DFT results

When HfTiO₄ (hafnium titanate) (space group P2₁2₁2, #18) is calculated with Boltzmann equation in r2SCAN, the share of the lattice thermal conductivity that is tunnelling between modes at 300 K by the Boltzmann equation in r2SCAN is 11.04 %, the ratio of the best direction's lattice thermal conductivity to the worst's at 300 K by the Boltzmann equation in r2SCAN is 1.85, the lattice thermal conductivity in r2SCAN at 300 K in the worst direction is 3.41 W/(m K), the mean width of the phonons, as a share of their frequency, at 300 K by the Boltzmann equation in r2SCAN is 3.33 % and the mean lattice thermal conductivity at 300 K by the Boltzmann equation in r2SCAN is 4.91 W/(m K). We ran r²SCAN on BaCaAg₃ (space group Cmcm, #63) and found that its bulk modulus is 37 GPa. We ran r²SCAN on β-NaFeO2-type zinc germanium nitride and found that its lattice thermal conductivity in its best direction at 300 K by the Boltzmann equation in r2SCAN is 66.16 W/(m K). We ran r²SCAN on UTi₃Tc₄ (space group Pmmm, #47) and found that its density is 10.22 g/cm³, its energy above competing phases is 50 meV/atom, its cohesive energy is 6.04 eV/atom and its states at Fermi level is 0.82 per eV per atom. When BiInS₃ (space group P2₁/m, #11) is calculated with AMSET without the carriers' screening of phonons (r2SCAN's bands fitted to HSE06's, with spin-orbit coupling), the share of polar phonons in the pure crystal's scattering of electrons at 900 K is 97 %, the ratio of the best axis's peak power factor with electrons at 900 K by AMSET to the worst axis's at that doping is 16.0, the peak power factor with electrons at 900 K by AMSET along the best axis is 6.2 μW/(cm K²), the conductivity with 10¹⁹ electrons per cm³ at 900 K by AMSET is 13 S/cm and the mobility with 10¹⁹ electrons per cm³ at 900 K by AMSET is 8 cm²/(V s). We ran r2SCAN+rVV10 on SrAl₂Sb₂O₇ (space group R32, #155) and found that its energy of formation is -2.56 eV per atom. When the (1 0 3) face of Y₂CoIn₈ (space group P4/mmm, #123) is calculated with r²SCAN, the work function is 3.88 eV. We ran r²SCAN on CdIn₅S₈ (space group F4̄3m, #216) and found that its resistivity at 300 K of a square wire 8 nm wide in r2SCAN, with any correction for spin-orbit coupling is 192.9 μΩ cm, its Drude lifetime of the electrons at 300 K is 4.36 fs, its phonon-limited resistivity at 77 K by Ziman's formula in r2SCAN, with any correction for spin-orbit coupling is 27.52 μΩ cm, its plasma energy in r2SCAN is 2.70 eV, its rise of the phonon-limited resistivity with temperature at 300 K in r2SCAN, with any correction for spin-orbit coupling is 0.357 % per K and its ratio of the highest to the lowest resistivity by direction in r2SCAN, with any correction for spin-orbit coupling is 1.00.